When hexagonal Al3 Ga2 Ni1 Y3 (P-62m) is calculated with r2SCAN, the permittivity at 633 nm (ε1) is 4.3 and the permittivity at 633 nm (ε2) is 22.

We ran r2SCAN on monoclinic Co1 Pd8 Zn2 (C2/m) and found that its electrons per atom (filled shells, Co 3d) is 7.5, its band centre from the Fermi level (filled shells, Co 3d) is -2.75 eV, its electrons per atom (filled shells, Pd 4d) is 9.4, its band centre from the Fermi level (filled shells, Pd 4d) is -2.65 eV, its electrons per atom (filled shells, Zn 3d) is 10 and its band centre from the Fermi level (filled shells, Zn 3d) is -7.06 eV.

We ran HSE06 on ZnNiFe4O8 (R3m) and found that its calculated least direct gap is 3.26 eV. When Ni0.5Zn0.5Fe2O4 (alloy, Fd-3m) is measured, the optical gap is 2.02 eV (ceramic, direct, sintered at 700 C).

When cubic Br6 Cs2 K1 Tl1 (Fm-3m) is calculated with r2SCAN+rVV10, the calculated band gap is 1.91 eV.

We ran r2SCAN on tetragonal Mg3 Sc2 (P4/mmm) and found that its shear modulus is 29.5 GPa, its Young's modulus is 73.6 GPa, its Poisson ratio is 0.25, its density is 2.34 g/cm³, its hydrostatic bulk modulus is 48.9 GPa and its universal anisotropy index is 3.7.

When Na2Sn2S3 (Cm) is calculated with r2SCAN + spin-orbit coupling, the valence spin splitting is 0.00 meV and the conduction spin splitting is 4 meV.

We ran r2SCAN+rVV10 on Li2In2GeSe6 (Cc) and found that its electron density of states mass is 0.34 m_e, its effective density of conduction states at 300 K is 5e+18 per cm³, its distance to the next conduction band is 0.49 eV, its hole mass is 1.3 m_e, its hole density of states mass is 1.7 m_e and its effective density of valence states at 300 K is 5.5e+19 per cm³.

We ran r2SCAN on hexagonal Ge4 Ni11 Sc3 (P6$_{3}$/mmc) and found that its states at the Fermi level per eV per atom of its element (Sc 3d) is 0.62, its states at the Fermi level per eV per atom of its element (Ni 3d) is 0.80, its states at the Fermi level per eV per atom of its element (Ge 4s) is 0.051 and its states at the Fermi level per eV per atom of its element (Ge 4p) is 0.44.

We ran r2SCAN on tetragonal Al1 Mg1 Rh4 Sc2 (P4/mmm) and found that its volume is 15.2 Å³/atom.

We ran r2SCAN on monoclinic Bi2 In3 O8 (C2/m) and found that its volume is 14.6 Å³/atom.

We ran r2SCAN on orthorhombic Al2 Pd1 Zr1 (Pnma) and found that its field gradient Vzz (Zr) is -0.99 ×10²¹ V/m², its field gradient's asymmetry (Zr) is 0.14, its quadrupole coupling size (Zr) is 4.20 MHz, its highest NQR line (Zr) is 1.25 MHz, its field gradient Vzz (Pd) is 2.22 ×10²¹ V/m² and its field gradient's asymmetry (Pd) is 0.25.

When monoclinic Fe2 I8 Na1 (C2/m) is calculated with r2SCAN+U+rVV10, the electrons per atom (filled shells, Fe 3d) is 6.1, the band centre from the Fermi level (filled shells, Fe 3d) is -5.53 eV, the electrons per atom (filled shells, I 5p) is 5.4 and the band centre from the Fermi level (filled shells, I 5p) is -1.52 eV.